{"compound": "periclase (magnesium oxide)", "system": "point defect Hg_{Mg}, in the q = 0 charge state", "method": "r²SCAN", "remark": "such values missed their lab check, which had only other elements; the frozen core may make Mg's shifts 10 to 20% too large", "Mg 2p binding-energy shift from the defect-free crystal in the initial-state approximation (average of 9 atoms 3.0 Å from the defect center) [eV]": 0.12, "Mg 2p binding-energy shift from the defect-free crystal in the initial-state approximation (average of 6 atoms 4.3 Å from the defect center) [eV]": -0.18}